{"compound": "cubic GaP", "system": "Cr incorporated on the Ga sublattice, charge -2, spin 5/2, about Td symmetry, nucleus: P with 4 Ga at 2.35 to 2.37 Å, 5.97 Å from the atom with the most spin, mean of 12 alike", "method": "DD-PBE0 on HSE06 geometries", "net spin on the atom (in its Voronoi cell) [electrons]": 0.013}
{"compound": "wurtzite AlN", "space_group": "P6₃mc", "system": "Ge incorporated on the Al sublattice complexed with a N self-interstitial, charge -1, spin 1/2, about Cs symmetry, nucleus: Al with 4 N at 1.87 to 1.89 Å, 4.94 Å from the atom with the most spin, mean of 2 alike", "method": "HSE06", "remark": "this charge is never the stable one; the isotropic part lacks core polarization", "principal ²⁷Al hyperfine value (smallest in size) [MHz]": 14.2, "principal ²⁷Al hyperfine value (middle in size) [MHz]": 14.3, "principal ²⁷Al hyperfine value (largest in size) [MHz]": 16.6}
{"compound": "tetragonal (P42/nmc) Hf0.25Zr0.75O2 with La on 6.25% of the cation sites and compensating vacancies on 1.56% of the O sites", "system": "stress-free, one quasi-random Zr23Hf7La2O63 cell", "method": "r²SCAN+rVV10", "remark": "this method missed its lab check", "mean static permittivity (at fixed strain)": 69.1, "lowest principal static permittivity (at fixed strain)": 21.1, "middle principal static permittivity (at fixed strain)": 60.7, "highest principal static permittivity (at fixed strain)": 125.6}
{"compound": "gaseous Co(OH)2", "system": "name: dihydroxocobalt", "method": "G0W0@ωB97X-D3(BJ)//ωB97X-D3(BJ)", "remark": "not checked against measurements", "binding energy of occupied level 1 (counted from the highest, with levels of like energy grouped) [eV]": 9.8, "binding energy of occupied level 2 (counted from the highest, with levels of like energy grouped) [eV]": 10.7, "binding energy of occupied level 3 (counted from the highest, with levels of like energy grouped) [eV]": 11.0, "binding energy of occupied level 4 (counted from the highest, with levels of like energy grouped) [eV]": 11.2, "binding energy of occupied level 5 (counted from the highest, with levels of like energy grouped) [eV]": 11.5, "binding energy of occupied level 6 (counted from the highest, with levels of like energy grouped) [eV]": 11.6}
{"compound": "Hacac adsorbed on Co/Si-terminated CoSi2(110)", "system": "Hacac: acetylacetone (enol)", "method": "rev-vdW-DF2", "zero-point energy change on adsorption [eV]": -0.03, "net Bader charge on the adsorbate [e]": -2.25, "work function change on adsorption (one adsorbate per 1.21 nm²) [eV]": -0.59, "highest harmonic wavenumber of the adsorbate [cm-1]": 3012}
{"compound": "a shorted capacitor of polar (Pca21) Hf0.5Zr0.5O2 (001) between Mo(110) electrodes", "system": "8 cation planes thick, ordered alloy, bcc Mo strained to fit the film, abrupt single-domain model, polarization counted from cubic fluorite, with V in place of all the outermost cations and 1/2 O added for each outermost cation at its top interface, polarized away from the top interface", "method": "RPBE on r²SCAN+rVV10 geometries", "remark": "not checked against measurements; sensitive to spin", "out-of-plane electric field in the film (negative if it opposes the polarization) [MV/cm]": -3.9}
{"compound": "ordered In₀.₂₅Al₀.₇₅P", "space_group": "P4̄3m", "system": "La incorporated on the In sublattice, alloy with ordered site occupancies", "method": "DD-RSH-CAM", "highest stable charge [e]": 1, "lowest stable charge [e]": 0.00}
{"compound": "amorphous oxide with a metal composition of In:Ga:Zn = 1:2:1", "system": "Ga atom (with a share of the trapped electrons; neighbours O at 1.87, 1.88 and 1.88 Å; nearest metal Ga at 2.40 Å; 2.48 Å from the defect) at an O vacancy holding one H (charge -1; as H on metal; the missing O was bonded to 1 In and 2 Ga; nearest metals Ga at 1.7 Å, Ga at 2.1 Å, Ga at 2.5 Å, In at 3.2 Å and In at 3.4 Å)", "method": "r2SCAN", "remark": "a learned potential made the glass; metals trap two of the electrons, and in HSE06 such forms are almost never as stable as charge +1; includes a lasting rearrangement of the glass", "gain of s electrons in the atom's sphere (relative to the same atom without the defect)": 0.07}
{"compound": "H interstitial in amorphous In-Si-Zn-O (In:Si:Zn = 3:1:2)", "system": "sample-averaged", "method": "r²SCAN + transition-state theory", "remark": "a learned potential made the glass; the activation energy is too high, to judge by measurements on In-Ga-Zn oxides", "log10 of the defect's diffusivity in cm²/s (charge +1, at 100 °C)": -17.4, "log10 of the defect's diffusivity in cm²/s (charge +1, at 200 °C)": -14.1, "log10 of the defect's diffusivity in cm²/s (charge +1, at 300 °C)": -11.9, "log10 of the defect's diffusivity in cm²/s (charge +1, at 400 °C)": -10.4}
{"compound": "monoclinic ZrO2", "space_group": "P21/c", "system": "Re on Zr's site", "method": "HSE06", "distance from the Re atom to its nearest neighbour, O (charge -3) [Å]": 2.05, "displacement of the Re atom from the lattice site (charge -3) [Å]": 0.69}
{"compound": "Si", "space_group": "Fd3̄m", "system": "Co interstitial at the 90° Shockley partial dislocation, Burgers vector 1/6⟨112⟩, line along ⟨110⟩, glide plane (111), core structure: glide set, with the single-period reconstruction, one defect per 15.4 Å of line", "method": "HSE06 on r²SCAN geometries", "remark": "the same calculation in r2SCAN missed its lab check; the clean core has a lower form, which was corrected for", "binding energy to the dislocation (positive if they attract, Fermi level at mid-gap, charge 0 at the core and +1 in the bulk) [eV]": 0.11, "binding energy to the dislocation (positive if they attract, charge +1) [eV]": 0.09, "binding energy to the dislocation (positive if they attract, charge 0) [eV]": 0.67}
{"compound": "Si₄₀O₇₀ model of amorphous SiOₓ with x = 1.75", "system": "one HF molecule, most stable site in a single supercell, center 2.61 Å from the nearest unperturbed host atom, shortest guest–host distance d(H–O) = 1.67 Å", "method": "PBE0-D3(BJ) on r²SCAN+rVV10 geometries", "remark": "not checked against measurements; the glass is a bond-switching model", "solution energy (from the free gas, negative if bound) [eV]": -0.54}
{"compound": "zircon (ZrSiO₄)", "system": "Hf incorporated on the Si sublattice, each chemical potential set to the energy per atom of the pure element", "method": "r²SCAN with HSE06 band edges", "remark": "not converged with the cell's size; not checked against measurements", "formation energy with Fermi level in mid gap [eV]": 0.78, "most stable charge with Fermi level in mid gap [e]": 0.00}
{"compound": "an O vacancy holding one H in amorphous In-Sn oxide (In:Sn = 1:1)", "system": "charge 0, with H bonded to Sn at 1.75 Å, In at 1.97 Å, and 2.19 Å from the nearest O", "method": "r2SCAN", "remark": "a learned potential made the glass", "Bader charge of H [e]": -0.38}
{"compound": "amorphous In-Ga oxide (In:Ga = 2:1)", "system": "O atom (neighbours In at 2.06 Å (which has 6 O), In at 2.06 Å (7 O), In at 2.08 Å (6 O)), defect-free, quenched sample 7, 1 eV broadening, energy scale calibrated to ZnO's measured peak", "method": "r²SCAN with half a core hole", "remark": "not checked against measurements; a learned potential made the glass", "peak cross-section of the O K-edge absorption (1st of 5 peaks) [Mb]": 0.90, "peak cross-section of the O K-edge absorption (2nd of 5 peaks) [Mb]": 0.75, "peak cross-section of the O K-edge absorption (3rd of 5 peaks) [Mb]": 0.78, "peak cross-section of the O K-edge absorption (4th of 5 peaks) [Mb]": 0.82, "peak cross-section of the O K-edge absorption (5th of 5 peaks) [Mb]": 0.41}
{"compound": "amorphous oxide with a metal composition of In:Ga:Zn = 3:1:1", "system": "O atom (bonded to 3 In at 2.02 to 2.18 Å), quenched structure 5, no defects", "method": "r2SCAN", "remark": "such values missed their lab check; a learned potential made the glass", "quadrupole coupling C_Q of ¹⁷O [MHz]": 2.97, "field-gradient asymmetry η": 0.26}
{"compound": "CH₂CCHNH adsorbed on Al/Cu-terminated θ-CuAl₂ (101) slab", "method": "optB88-vdW//rev-vdW-DF2", "remark": "the same calculation in rev-vdW-DF2 missed its lab check", "formation energy (against CH4(g), NH3(g) and H2(g)) [eV]": 2.98}
{"compound": "O₂(ads) → 2 O(ads) on Rh(211) covered with 2.8 CH₂CHCH₂ nm⁻²", "system": "cell cross-section 1.07 nm^2", "method": "r²SCAN+rVV10//rev-vdW-DF2", "remark": "the same calculation in rev-vdW-DF2 missed its lab check on clean surfaces' barriers; the slab's lower magnetic state isn't used", "activation barrier from the adsorbed reactant [eV]": 0.36, "energy of the transition state less that on the clean surface, both relative to the gas [eV]": 0.32}
{"compound": "sapphire (Al₂O₃)", "system": "C interstitial, -2 charge state, excluding phonon scattering by free carriers, isotropic average", "method": "r²SCAN + T-matrix and Boltzmann transport", "remark": "this method missed its lab check on dopants that give free carriers; the defect's scattering is probably a little low", "threshold defect concentration (lowering the lattice thermal conductivity at 300 K by 10%) [cm⁻³]": 2.1e+19, "threshold defect concentration (lowering the lattice thermal conductivity at 300 K by 50%) [cm⁻³]": 3.1e+20}
{"compound": "amorphous-phase In₂O₃", "system": "O atom (bonded to 3 In; to 4 In without the defect; 2.39 Å from the defect) at an O vacancy (charge +2; the missing O was bonded to 4 In; nearest metals In at 2.1 Å, In at 2.1 Å, In at 2.6 Å, In at 3.0 Å and In at 3.5 Å)", "method": "LAK on r²SCAN geometries", "remark": "such values missed their lab check; a learned potential made the glass", "quadrupole coupling C_Q of ¹⁷O [MHz]": 4.09}
{"compound": "oxygen vacancy near the Al₂O₃/In₀.₅Ga₀.₅As(110) interface", "system": "2.5 Å into the amorphous Al2O3 from interface 2, the lower (110) face of In0.5Ga0.5As against Al2O3, at a site bonded to 3 Al", "method": "TASK", "remark": "one site in one model; one charge is only metastable; includes a wider rearrangement of the stack; not converged with the cell's size; a lower structure may be missing; the same calculation in HSE06 missed its lab check", "transition level above valence band of In0.5Ga0.5As (+2/+1) [eV]": 0.89}
{"compound": "clean InAs(001)-β2(2×4)", "system": "reaction In(CH3)3(g) → In(CH3)2* + CH3* (dissociative adsorption) at the two atoms of one dimer (bare As and bare As), at a top dimer, A_cell = 2.96 nm²", "method": "r²SCAN+rVV10", "remark": "not checked against measurements", "adsorption energy before reaction (negative if bound) [eV]": -0.78, "reaction energy (from the separated reactants to the product) [eV]": -1.64}
{"compound": "(112̄0)-oriented α-AlF₃", "system": "ligand transfer F* + Hhfac → hfac* + HF, which hands hfac to a top Al atom (originally bonded to 5 F), 1.39 nm^2 surface supercell", "method": "r²SCAN+rVV10", "length of the new O-Al bond in the product [Å]": 1.84}
{"compound": "monoclinic Ga₂O₃", "system": "Be incorporated on the Ga sublattice complexed with Hf incorporated on the Ga sublattice, net charge 0, at one Ga lattice position having 6 O atoms 1.94 to 2.08 Å away and another having 4 O atoms 1.84 to 1.87 Å away", "method": "r2SCAN", "Bader charge of O (one atom 2.8 Å from the defect's centre) [e]": -1.40, "Bader charge of O (one atom 2.9 Å from the defect's centre) [e]": -1.41, "Bader charge of O (mean over 2 atoms 3.1 Å from the defect's centre) [e]": -1.33, "Bader charge of O (one atom 3.8 Å from the defect's centre) [e]": -1.33, "Bader charge of Ga (mean over 2 atoms 3.9 Å from the defect's centre) [e]": 1.91, "Bader charge of Ga (one atom 4.1 Å from the defect's centre) [e]": 1.99}
{"compound": "gadolinium-doped HfO₂, monoclinic P21/c polymorph, 6.25% cation-site substitution, 1.56% of O sites vacant as compensation", "system": "in-plane cell vectors of the polar phase's (001) plane scaled by +3% biaxial strain, own orientation of lowest energy, one special quasi-random Hf₃₀Gd₂O₆₃ cell", "method": "HSE06 on r²SCAN+rVV10 geometries", "remark": "not checked against measurements", "energy relative to the polar Pca21 film [meV per formula unit]": -111.9}
{"compound": "amorphous Ga-Zn oxide (Ga:Zn = 5:1)", "system": "O atom (bonded to 3 Ga at 1.86 to 2.09 Å), defect-free, quenched sample 8", "method": "r2SCAN", "remark": "such values missed their lab check; a learned potential made the glass", "quadrupole coupling C_Q of ¹⁷O [MHz]": 4.78, "field-gradient asymmetry η": 0.88}
{"compound": "transition state of the gas-phase ligand exchange Ir(hfac)(CO)2 + SiH2Cl2 → IrCl(CO)2 + SiH2ClOC(CF3)(CHC(CF3)(O))", "system": "singlet path; hfac: hexafluoroacetylacetonate", "method": "ωB97X-D3(BJ)", "Si-O distance (forming bond) [Å]": 1.84, "Si-O Mayer bond order (forming bond)": 0.71}
{"compound": "ferroelectric o-phase (Pca21) Hf₀.₅Zr₀.₅O₂ (111) layer between two grounded Ru (0001) contacts", "system": "6 cation planes thick, ordered alloy, hcp Ru strained to the oxide's in-plane lattice, abrupt single-domain model, P relative to fluorite (cubic), top Ru electrode with its interface plane replaced by Al, P away from the top interface", "method": "HSE06 band edges on the r²SCAN+rVV10 line-up", "remark": "this method missed its lab check", "electron barrier (interface that the polarization points away from) [eV]": 1.61, "electron barrier (interface that the polarization points toward) [eV]": 2.45, "hole barrier (interface that the polarization points away from) [eV]": 4.14, "hole barrier (interface that the polarization points toward) [eV]": 3.30}
{"compound": "hexagonal GaN", "system": "B incorporated on the Ga sublattice complexed with Mg incorporated on the Ga sublattice, charge 0, spin 1/2, about C1 symmetry, nucleus: Ga with 4 N at 1.92 to 1.94 Å, 1.94 Å from the atom with the most spin", "method": "DD-PBE0 on HSE06 geometries", "remark": "the isotropic part lacks core polarization", "isotropic ⁶⁹Ga hyperfine coupling a [MHz]": -91.9, "axial ⁶⁹Ga hyperfine coupling b (A∥ = a + 2b) [MHz]": 3.22}
{"compound": "MoC", "space_group": "P-6m2", "system": "interstitial F, most stable site, F taken from HF with release of H2", "method": "r²SCAN+rVV10 on rescaled r²SCAN geometries", "remark": "not checked against measurements", "solution energy (without zero-point energy) [eV]": 4.74, "solution energy (with zero-point energy from r2SCAN) [eV]": 4.74}
{"compound": "3C-SiC", "system": "B incorporated on the C sublattice complexed with B incorporated on the C sublattice, 3C polytype, charge -1, spin 1/2, about C2v symmetry, nucleus: Si with 4 C at 1.88 to 1.89 Å, 4.79 Å from the atom with the most spin, mean of 2 alike", "method": "HSE06", "remark": "the isotropic part lacks core polarization", "isotropic ²⁹Si hyperfine coupling a [MHz]": -4.17, "axial ²⁹Si hyperfine coupling b (A∥ = a + 2b) [MHz]": -1.53}
{"compound": "Nd-doped antipolar orthorhombic Pbca ZrO₂ with 6.25% Nd on the cation sites and 1.56% charge-compensating O vacancies on the O sites", "system": "in-plane cell vectors of the polar phase's (111) plane scaled by 0% biaxial strain, own orientation of lowest energy, one special quasi-random Zr₃₀Nd₂O₆₃ cell", "method": "PBEsol", "remark": "not checked against measurements", "energy relative to the polar Pca21 film [meV per formula unit]": -5.3}